{"compound": "transition state for diffusion of H into the Si-terminated hexagonal MoSi2(10-11) surface", "system": "weakest-bound atom of a 9.8 atoms/nm² H adlayer (7 per supercell), between its preferred adsorption site and its preferred subsurface site in the top 2.15 Å, others still adsorbed", "method": "rev-vdW-DF2", "H height above the topmost atoms of the clean surface [Å]": -0.77, "d_min(H–Si) [Å]": 1.77, "d_min(H–Mo) [Å]": 1.80, "minimum separation between this H and the remaining H adatoms [Å]": 2.33, "Bader effective charge of H [e]": -0.58}
{"compound": "H in place of one Co atom 4.0 Å below the ferromagnetic Co(0001) surface", "system": "H sits at the side of the vacancy, whose formation is included", "method": "rev-vdW-DF2", "H height above the topmost atoms of the clean surface [Å]": -4.22, "shift of H from its lattice site [Å]": 1.08, "d_min(H–Co) [Å]": 1.69, "Bader effective charge of H [e]": -0.19, "ΔM_slab [Bohr magnetons]": -1.9, "maximum host-atom displacement Δr_max [Å]": 0.05}